reaction MoO2(acac)2(g) + 11 H2O2(g) → Mo(s) + 10 CO(g) + 18 H2O(g), acac: acetylacetonate | r²SCAN+rVV10//rev-vdW-DF2 (remark: this method missed its lab check, putting depositions too far uphill) | electronic reaction energy -21.00 eV | reaction free energy with each gas at 1 bar (200 °C) -33.46 eV | reaction free energy with each gas at 1 bar (300 °C) -35.85 eV | reaction free energy with each gas at 1 bar (400 °C) -38.20 eV
reaction Ru(C2H5)Cp(CO)2(g) + 16 H2O(g) → Ru(s) + 9 CO2(g) + 21 H2(g) | optB88-vdW//rev-vdW-DF2 (remark: this method missed its lab check, putting depositions too far uphill) | electronic reaction energy 5.90 eV | reaction free energy with each gas at 1 bar (200 °C) -4.26 eV | reaction free energy with each gas at 1 bar (300 °C) -5.60 eV | reaction free energy with each gas at 1 bar (400 °C) -7.01 eV
reaction Rh(hfac)(CO)2(g) + 1/2 Si2H6(g) → Rh(s) + SiH3OC(CF3)(CHC(CF3)(O))(g) + 2 CO(g), hfac: hexafluoroacetylacetonate | RPBE//rev-vdW-DF2 (remark: this method missed its lab check, putting depositions too far uphill) | electronic reaction energy 1.16 eV | reaction free energy with each gas at 1 bar (200 °C) -0.01 eV | reaction free energy with each gas at 1 bar (300 °C) -0.23 eV | reaction free energy with each gas at 1 bar (400 °C) -0.45 eV
reaction 3 Rh(acac)3(g) + 2 Si2H6(g) → Rh3Si4(s) + 9 CH3CCH(g) + 9 CH2CO(g) + 3/2 H2(g) + 9 H2O(g), acac: acetylacetonate | r²SCAN+rVV10//rev-vdW-DF2 (remark: this method missed its lab check, putting depositions too far uphill) | electronic reaction energy 24.33 eV | reaction free energy with each gas at 1 bar (200 °C) 4.09 eV | reaction free energy with each gas at 1 bar (300 °C) 0.21 eV | reaction free energy with each gas at 1 bar (400 °C) -3.62 eV
reaction 3 IrCp(CO)2(g) + 5/2 SiH2Cl2(g) → Ir3Si(s) + 3 CpH(g) + 3/2 SiCl2(g) + 6 CO(g) + 2 HCl(g) | r²SCAN+rVV10//rev-vdW-DF2 (remark: this method missed its lab check, putting depositions too far uphill) | electronic reaction energy 6.38 eV | reaction free energy with each gas at 1 bar (200 °C) 1.30 eV | reaction free energy with each gas at 1 bar (300 °C) 0.31 eV | reaction free energy with each gas at 1 bar (400 °C) -0.66 eV
reaction Co(acac)3(g) + 9/2 SiH2I2(g) → CoSi2(s) + 5/2 SiI2(g) + 9/2 C2H2(g) + 6 CO(g) + 21/2 H2(g) + 4 I(g), acac: acetylacetonate | optB88-vdW//rev-vdW-DF2 (remark: this method missed its lab check, putting depositions too far uphill) | electronic reaction energy 29.09 eV | reaction free energy with each gas at 1 bar (200 °C) 12.26 eV | reaction free energy with each gas at 1 bar (300 °C) 9.24 eV | reaction free energy with each gas at 1 bar (400 °C) 6.21 eV
reaction Ir(CH2CHCH2)3(g) + 21 O3(g) → Ir(s) + 9 CO2(g) + 9/2 H2(g) + 21 O2(g) + 3 H2O(g) | optB88-vdW//rev-vdW-DF2 (remark: this method missed its lab check, putting depositions too far uphill) | electronic reaction energy -72.57 eV | reaction free energy with each gas at 1 bar (200 °C) -83.17 eV | reaction free energy with each gas at 1 bar (300 °C) -85.30 eV | reaction free energy with each gas at 1 bar (400 °C) -87.39 eV
reaction Ni(CH2CHCH2)Cp(g) + 2 SiH3N(CH3)2(g) → NiSi2(s) + 2 CH3NCH2(g) + 4 C2H2(g) + 5 H2(g) | rev-vdW-DF2 (remark: this method missed its lab check, putting depositions too far uphill) | electronic reaction energy 9.74 eV | reaction free energy with each gas at 1 bar (200 °C) 3.51 eV | reaction free energy with each gas at 1 bar (300 °C) 2.42 eV | reaction free energy with each gas at 1 bar (400 °C) 1.31 eV
reaction Ti(CH3)2Cp2(g) + 3 Al(CH3)3(g) + 13/2 H2(g) → Al3Ti(s) + 2 CpH(g) + 11 CH4(g) | RPBE//rev-vdW-DF2 (remark: this method missed its lab check, putting depositions too far uphill) | electronic reaction energy -8.20 eV | reaction free energy with each gas at 1 bar (200 °C) -8.06 eV | reaction free energy with each gas at 1 bar (300 °C) -8.24 eV | reaction free energy with each gas at 1 bar (400 °C) -8.36 eV
MoSi2(s) formation via MoF6(g) + 7/2 SiH3Cl(g) → MoSi2(s) + 3/2 SiF4(g) + 7/2 H2(g) + 7/2 HCl(g) | optB88-vdW//rev-vdW-DF2 (remark: this method missed its lab check, putting depositions too far uphill) | electronic reaction energy -4.78 eV | reaction free energy with each gas at 1 bar (200 °C) -6.88 eV | reaction free energy with each gas at 1 bar (300 °C) -7.29 eV | reaction free energy with each gas at 1 bar (400 °C) -7.70 eV